The reaction [C8H11O2Si]* + Ru(tmm)(CO)3 → [C8H11O2Si]Ru(tmm)(CO)2* + CO (Ru(tmm)(CO)3 = tricarbonyl(trimethylenemethane)ruthenium) at a full inhibitor layer of trimethoxy(phenyl)silane (bound by SiPh(OMe)3 + H* → SiC8H11O2* + CH4O; 2.1 per nm²) on amorphous SiO2 with 4.1 OH per nm² (1.45 nm² cell, gas at 10 Pa) was studied in transition-state theory on r2SCAN+rVV10 (remark: not checked against measurements; an unconfirmed saddle; one patch of a glass that a learned potential made; the slab has a lower form; with estimated vibrations), where its Arrhenius activation energy of the reaction from the adsorbed state at 250 °C equals 1.77 eV, its log10(A / s⁻¹) for the reaction from the adsorbed state at 250 °C equals 11.9, its lg(k/s⁻¹) for the reaction starting from the adsorbed state, 250 °C equals -5.1, its base-10 logarithm of the reverse rate coefficient in s⁻¹ at 250 °C equals 10.6 and its log10 of the reaction probability per surface collision at 250 °C equals -17.2.